Simulation summary

We ran rev-vdW-DF2 on AlH3(NMe3) adsorbed on bare Mo(110) (coverage 0.89 per nm², intact) (remark: at best metastable, as a reacted form is lower in r2SCAN+rVV10) and found that its shortest bond from adsorbate Al to surface Mo is 2.59 Å.